{"formula": "ScPtZn4", "sg": "P6/mmm, hexagonal", "xc": "r²SCAN", "ε2^inter(3 eV)": 9.8, "ε2^inter(5 eV)": 9.1}
{"formula": "LaAg2GeSi", "sg": "I4mm, tetragonal", "xc": "r²SCAN", "ε2^inter(3 eV)": 14, "ε2^inter(5 eV)": 8.3}
{"formula": "Y3RuPd2", "sg": "P4/mmm", "xc": "r²SCAN", "ε2^inter(0.5 eV)": 39, "ε2^inter(0.75 eV)": 42, "ε2^inter(1 eV)": 36, "ε2^inter(1.25 eV)": 29, "ε2^inter(1.5 eV)": 18, "ε2^inter(2 eV)": 13}
{"formula": "LaMgSn", "sg": "P4/nmm", "xc": "r²SCAN", "ε2^inter(0.5 eV)": 17, "ε2^inter(0.75 eV)": 15, "ε2^inter(1 eV)": 19, "ε2^inter(1.25 eV)": 16, "ε2^inter(1.5 eV)": 14, "ε2^inter(2 eV)": 22}
{"formula": "La2Zn4SnGe3", "sg": "P-4m2, tetragonal", "xc": "r²SCAN", "ε2^inter(0.5 eV)": 46, "ε2^inter(0.75 eV)": 43, "ε2^inter(1 eV)": 39, "ε2^inter(1.25 eV)": 30, "ε2^inter(1.5 eV)": 30, "ε2^inter(2 eV)": 27}
{"formula": "HfCoAs", "sg": "Pnma", "xc": "r²SCAN", "ε2^inter(0.5 eV)": 28, "ε2^inter(0.75 eV)": 27, "ε2^inter(1 eV)": 36, "ε2^inter(1.25 eV)": 36, "ε2^inter(1.5 eV)": 29, "ε2^inter(2 eV)": 21}
{"formula": "La2Mg3Cu2Al", "sg": "Cm, monoclinic", "xc": "r²SCAN", "ε2^inter(3 eV)": 8.0, "ε2^inter(5 eV)": 6.2}
{"formula": "Pd2Pt3Zn", "sg": "Fddd, orthorhombic", "xc": "r²SCAN", "ε2^inter(3 eV)": 11, "ε2^inter(5 eV)": 5.1}